DFT results

HSE06, on r²SCAN+rVV10's cells predicts that anti-La2O3-type Mg$_3$N$_2$ has a ΔE$_g$ (HSE06) at 1% in-plane tensile strain of -122 meV.
HSE06, on r²SCAN+rVV10's cells gives Mg2CdP2 (space group P-3m1) a ΔE$_g$ (HSE06) at 1% in-plane tensile strain of -20 meV.
HSE06, on r²SCAN+rVV10's cells gives LiAlC (lithium aluminum carbide) (space group F$\bar{4}$3m) a ΔE$_g$ (HSE06) at 1% in-plane tensile strain of -94 meV.